Computed values

## cubic Ag(111)/tetragonal CaMoO4(101)
r2SCAN+rVV10 results
minimum interfacial distance: 2.42 Å
interfacial dipole shift: 0.936 eV

## LaxBi1−xYO3 (x = 0.5)/BaZrO3 heterojunction, strained to BaZrO3 (001)
a dielectric-dependent hybrid + spin-orbit coupling results
VBM of La0.5Bi0.5YO3 relative to BaZrO3: 0.859 eV
computed band gap of La0.5Bi0.5YO3: 4.09 eV
computed band gap of BaZrO3: 5.16 eV